Crystal & Space group & System & Method & Remark & Result \\
\hline
monoclinic SnGeSb$_{4}$Te$_{8}$ & #12 & two-dimensional (2D) nanosheet, 1L & rev-vdW-DF2 & - & mean distance to the nearest neighbour 3.018 Å; height between the outermost atoms 11.07 Å; lattice constant a 4.300 Å; lattice constant b 7.466 Å \\
Mg3GaAlO6 & R3m & F substituting for O (site 4 of 6), 1 in 24 & DFT-PBE & doubtful & calculated widest gap near the Fermi level 2.405 eV \\
tetragonal LaSbTe & #129 & (100) facet, film thickness 6.5 Å & DFT-PBEsol & doubtful & density of states within about 0.2 eV of the Fermi level 0.769 states/eV per atom \\
trigonal PtSeTe & #164 & (10$\bar{1}$0) facet, film thickness 10.2 Å & DFT-r2SCAN & - & work function 5.1 eV \\
orthorhombic CSi$_{7}$ & #38 & - & GFN1-xTB (tight binding) & - & density of states within about 0.4 eV of the Fermi level 0.189 states/eV per atom \\
YLaSi2O7 & C2 & - & DFT (LDA) & - & volume 13 Å³ per atom \\
WSeTe & P63mc & - & rVV10 & - & lattice constant a 3.472 Å; lattice constant c 13.69 Å \\
trigonal AlBP$_{2}$ & #156 & (11$\bar{2}$0) facet, film thickness 7.0 Å & DFT-PBE & - & electron affinity 4.1 eV \\
Ni3Sn-type Ti$_{3}$In & - & (0001) facet, film thickness 9.5 Å & DFT-PBEsol & - & mean distance to the nearest neighbour 2.782 Å; distance between the film's outermost nuclei 7.471 Å; shortest distance between two atoms 2.744 Å \\
MgCuAl2 & Cmcm & - & DFT-PBEsol & - & density of states within about 0.2 eV of the Fermi level 0.273 states/eV per atom \\
rhombohedral TaTiSi$_{2}$ & #166 & - & DFT-PBEsol & - & volume 16 Å³ per atom \\
orthorhombic Cd$_{2}$ZnSeTe$_{2}$ & #44 & Cu$_{Zn}$ center, sublattice concentration 1/5 & DFT-PBEsol & doubtful & net spin moment of the cell 0.249 μB; largest spin moment on one atom 0.067 μB \\